Compound, Symmetry, System, Theory, Result
ordered CoGe0.25Si0.75, "R3, No. 146", "nickel incorporated on the cobalt sublattice (Ni_Co) (next to 6 Co, 1 Ge and 6 Si), 1 in 16", r²SCAN, a-axis length 6.256 Å; length of lattice vector c 7.726 Å; ⟨d⟩ from the doped site to its 13 NNs 2.546 Å; ΔV_atom/V_atom 0.229 %
ordered In0.25Ga0.75Sb0.75As0.25, "Amm2, No. 38", -, PBE, density 5.316 g/cm³; mean NN distance 2.619 Å; a-axis length 4.392 Å; b-axis lattice constant 8.761 Å; length of lattice vector c 12.41 Å; mean interatomic distance between antimony and its 4 nearest neighbouring atoms 2.713 Å
ordered InSb0.75As0.25, "P-43m, No. 215", -, LDA, V/N 32.2 Å³/atom
FeB-type LaSi, Pnma, "Al substituting for Si, 1 in 16", PBE+D4, DOS within ~0.4 eV of E_F 0.773 states/eV per atom